First-principles data

## (110) AlCuCo surface (F$\bar{4}$3m, #216), 7.7 Å thick film
PBEsol results
density of electronic states g(E) within roughly 0.2 eV on either side of the Fermi level: 0.831 states/eV per atom
spin polarization ratio near the Fermi energy: -66.95 %
maximum local spin moment: 1.662 μB

## perovskite YTiO3 (Pnma), (001) surface, 5.2 Å film
LDA results
density of electronic states g(E) within roughly 0.2 eV on either side of the Fermi level: 0.507 states/eV per atom

## Cd$_{3}$Mg (Pm$\bar{3}$m, #221)
PBE+D3(BJ) results
density of electronic states g(E) within roughly 0.2 eV on either side of the Fermi level: 0.369 states/eV per atom
average electron speed at the Fermi level: 11.86 10⁵ m/s

## CuAgCo (I4mm, #107)
SCAN results
density of electronic states g(E) within roughly 0.2 eV on either side of the Fermi level: 0.680 states/eV per atom
average electron speed at the Fermi level: 3.747 10⁵ m/s
spin polarization ratio near the Fermi energy: -61.79 %
maximum local spin moment: 1.887 μB

## CaFeCoAs₂(100) slab (No. 119), 3.9 Å film
PW91 results
remark: doubtful
density of electronic states g(E) within roughly 0.2 eV on either side of the Fermi level: 1.215 states/eV per atom

## orthorhombic SnAg$_{3}$
PBE results
density of electronic states g(E) within roughly 0.2 eV on either side of the Fermi level: 0.272 states/eV per atom

## ReSTe (R3m, #160)
PBE+D3(BJ) results
density of electronic states g(E) within roughly 0.2 eV on either side of the Fermi level: 0.810 states/eV per atom
average electron speed at the Fermi level: 2.920 10⁵ m/s

## In$_{3}$Sc, thin film exposing the (111) face, around 13 Å in thickness
PBE results
density of electronic states g(E) within roughly 0.2 eV on either side of the Fermi level: 0.547 states/eV per atom

## (11$\bar{2}$0) Ba$_{2}$N surface (R$\bar{3}$m, #166), 4.0 Å thick film
PBEsol results
remark: doubtful
density of electronic states g(E) within roughly 0.2 eV on either side of the Fermi level: 0.255 states/eV per atom

## (100) GaFe$_{2}$As surface (P2$_{1}$, #4), 13.6 Å thick film
PBE results
remark: doubtful
density of electronic states g(E) within roughly 0.2 eV on either side of the Fermi level: 1.314 states/eV per atom

## FeCo (Cmmm, #65)
PBEsol results
density of electronic states g(E) within roughly 0.2 eV on either side of the Fermi level: 0.934 states/eV per atom
average electron speed at the Fermi level: 3.510 10⁵ m/s
spin polarization ratio near the Fermi energy: -64.15 %
maximum local spin moment: 2.528 μB
experimental value: Fe0.5Co0.5 (alloy): ordered moment 2.9 μB (for Fe, neutron diffraction)

## (10$\bar{1}$0) GaNiTi surface (P$\bar{6}$2m, #189), 11.6 Å thick film
PBEsol results
density of electronic states g(E) within roughly 0.2 eV on either side of the Fermi level: 0.870 states/eV per atom